First-principles data

[GGA-PBEsol] La6In2C in Fm-3m, at 6 GPa: density of states N(E) averaged over approximately EF ± 0.2 eV = 0.823 states/eV per atom
[LDA] Nb4Ru5Pt intermetallic in C2/m: density of states N(E) averaged over approximately EF ± 0.2 eV = 0.649 states/eV per atom
[GGA-PBEsol] Fe2SbO in I41/amd, on the lattice of Fe2BiO: density of states N(E) averaged over approximately EF ± 0.2 eV = 0.981 states/eV per atom, largest local spin magnetic moment μ_spin = 2.417 Bohr magnetons
[revTPSS] ZrTiVN3 (zirconium titanium vanadium nitride) in P3m1, +2.4% biaxial strain in the (0001) plane, other dimensions held: density of states N(E) averaged over approximately EF ± 0.2 eV = 0.560 states/eV per atom, strain-induced change in total energy = 20.00 meV atom⁻¹, mean in-plane stress σ∥ (positive = tensile) = 13.52 GPa
[r²SCAN] Fe8Ag intermetallic in I4/mmm, -3.6% biaxial strain in the (001) plane, other dimensions held: density of states N(E) averaged over approximately EF ± 0.2 eV = 0.576 states/eV per atom, spin polarization P close to the Fermi level = -58.31 %, largest local spin magnetic moment μ_spin = 2.649 Bohr magnetons
[r²SCAN] ordered Ba0.5Ca0.5NbO3 in P4/mmm: density of states N(E) averaged over approximately EF ± 0.2 eV = 0.254 states/eV per atom
[r²SCAN] Nb2Sn intermetallic in I4/mmm: density of states N(E) averaged over approximately EF ± 0.2 eV = 0.437 states/eV per atom, average vF = 4.718 10⁵ m/s, arithmetic mean of the Voigt and Reuss shear moduli = 83.95 GPa, E_Hill = 214.8 GPa, elastic stiffness constant C11 = 243.7 GPa, elastic stiffness constant C12 = 123.8 GPa
[HSE] SrYMg4Ir2 in Amm2: density of states N(E) averaged over approximately EF ± 0.2 eV = 0.450 states/eV per atom
[LDA] CrRePt6 intermetallic in P4/mmm: density of states N(E) averaged over approximately EF ± 0.2 eV = 1.028 states/eV per atom, spin polarization P close to the Fermi level = 23.63 %, largest local spin magnetic moment μ_spin = 2.908 Bohr magnetons
[vdW-DF-cx] HgCd2SeTe2 in Imm2, on the lattice of Pb2HgSeTe2 (remark: doubtful: a control may not isolate what it is meant to, or may not be quite as described): density of states N(E) averaged over approximately EF ± 0.2 eV = 0.548 states/eV per atom
[AM05] C15 ZrFe2 in Fd-3m: density of states N(E) averaged over approximately EF ± 0.2 eV = 0.859 states/eV per atom, spin polarization P close to the Fermi level = -15.64 %, largest local spin magnetic moment μ_spin = 1.702 Bohr magnetons; vs expt.: ordered moment = 1.56 μB (MgCu2 type, for Fe)
[HSE12] nickel diselenide in C2/m, +3.6% biaxial strain in the (001) plane, other dimensions held: density of states N(E) averaged over approximately EF ± 0.2 eV = 0.380 states/eV per atom
[GGA-PBEsol] Cu7Sn3 intermetallic in C2/m: density of states N(E) averaged over approximately EF ± 0.2 eV = 0.309 states/eV per atom
[r2SCAN+rVV10] V3Ag intermetallic in Pm-3m: density of states N(E) averaged over approximately EF ± 0.2 eV = 1.625 states/eV per atom, average vF = 2.412 10⁵ m/s
[WC] FeIr4Cd3 intermetallic in P4/mmm: density of states N(E) averaged over approximately EF ± 0.2 eV = 0.808 states/eV per atom, spin polarization P close to the Fermi level = 22.37 %, largest local spin magnetic moment μ_spin = 3.107 Bohr magnetons
[r2SCAN+SOC] monoclinic Pt3Si: density of states N(E) averaged over approximately EF ± 0.2 eV = 0.179 states/eV per atom
[r2SCAN+rVV10] AuSnBi intermetallic in R-3m: density of states N(E) averaged over approximately EF ± 0.2 eV = 0.353 states/eV per atom, E − E(I4mm) = -26.95 meV atom⁻¹
[r²SCAN] Co4PdPt3 intermetallic in Cm, +1.5% shear strain between [100] and [010]: density of states N(E) averaged over approximately EF ± 0.2 eV = 0.699 states/eV per atom, spin polarization P close to the Fermi level = -65.78 %, largest local spin magnetic moment μ_spin = 2.138 Bohr magnetons
[GGA-PBEsol] GaAlNBi in P3m1, on the lattice of GaAlNSb: density of states N(E) averaged over approximately EF ± 0.2 eV = 0.454 states/eV per atom, average vF = 5.641 10⁵ m/s
[GGA-PBEsol] Nb3MoC4 (niobium molybdenum carbide) in I4/mmm, on the lattice of Zr3MoC4: density of states N(E) averaged over approximately EF ± 0.2 eV = 0.485 states/eV per atom, arithmetic mean of the Voigt and Reuss shear moduli = 153.5 GPa, E_Hill = 369.4 GPa, elastic stiffness constant C11 = 432.4 GPa, elastic stiffness constant C12 = 101.5 GPa, elastic stiffness constant C13 = 89.73 GPa
[BLYP] Fe5Pd intermetallic in P-3m1: density of states N(E) averaged over approximately EF ± 0.2 eV = 1.031 states/eV per atom, spin polarization P close to the Fermi level = -56.49 %, largest local spin magnetic moment μ_spin = 2.755 Bohr magnetons
[HSE] Zn4P in Pm-3m: density of states N(E) averaged over approximately EF ± 0.2 eV = 0.315 states/eV per atom
[GGA-PBEsol] Hf8Cr intermetallic in I4/mmm: density of states N(E) averaged over approximately EF ± 0.2 eV = 1.504 states/eV per atom
[PBEsol+SOC] RuNi2Si2 (ruthenium nickel silicide) in I4/mmm: density of states N(E) averaged over approximately EF ± 0.2 eV = 0.444 states/eV per atom